Computed values

| Compound | Space group | System | Functional | Remark | Result |
|---|---|---|---|---|---|
| GaAl7N8 | Cm | Nb atom occupying an Al lattice site (Nb_Al), ordered alloy, Wyckoff position 4b, coordinated by 4 N at an average distance of 1.89 Å | HSE06 | - | zero-phonon line (ZPL) for hole capture at q = +1 2.71 eV; Franck–Condon shift for hole capture at charge +1 0.79 eV; average phonon energy for hole capture in charge state +1 88 meV; lower bound on the Huang–Rhys factor S for hole capture in charge state +1 9.0; classical hole capture barrier from the configuration coordinate diagram (initial charge +1) 1.16 eV; peak emission energy Eem for hole capture at charge +1 (if radiative) 1.92 eV |
| Os | P6_3/mmc | freestanding 0.65 nm thick membrane with (0001) surface orientation, made, 3 atomic planes, ordered array of 7.7 O adatoms per nm² on the upper surface | PBEsol on rescaled r2SCAN geometries | not checked against measurements | energy of adsorption per oxygen atom from 1/2 O2, negative when bound, neglecting zero-point vibrations -2.56 eV |